Computed values

CoNiSi2 in P21, (001) surface, 8.8 Å film by r²SCAN -> density of electronic states g(E) within roughly 0.2 eV on either side of the Fermi level 0.476 states/eV per atom
tetragonal Sc$_{3}$Pt$_{2}$In intermetallic in P4/mmm, (101) surface plane, film thickness 6.3 Å by vdW-DF2 (remark: doubtful) -> density of electronic states g(E) within roughly 0.2 eV on either side of the Fermi level 0.985 states/eV per atom
Heusler AlNi$_{2}$Hf in Fm$\bar{3}$m, (110) surface plane, film thickness 4.3 Å by TM -> density of electronic states g(E) within roughly 0.2 eV on either side of the Fermi level 0.952 states/eV per atom
Mg2LaZn2Sn2 in R-3m by GGA-PBEsol -> density of electronic states g(E) within roughly 0.2 eV on either side of the Fermi level 0.285 states/eV per atom